Computed values

1. Ni diffusion along the (10-12)[1-210] symmetric tilt grain boundary in hcp Ru: DFT (PBEsol) (remark: the same calculation in r2SCAN missed its lab check) Arrhenius activation energy for diffusion along [1-210], including any point-defect formation term 4.15 eV, Arrhenius activation energy for diffusion along [10-1-1], including any point-defect formation term 4.30 eV